First-principles data

A Si atom (bonded to 4 O, and to O of the surface) of intact adsorbed Si(OEt)4 on hydroxylated m-ZrO2(-111) at a bridging OH coverage of 4.5 nm⁻² (adsorbate coverage of 0.75 per nm²) was studied in r²SCAN+rVV10 (remark: a bond of the surface opens), where its shortest Si–O bond length equals 1.69 Å, its d_max(Si–O) equals 1.78 Å, its interatomic distance of the Si-O bond (adsorbate to substrate) equals 1.74 Å and its height h above the top non-H atom of the adsorbate-free slab equals 0.9 Å.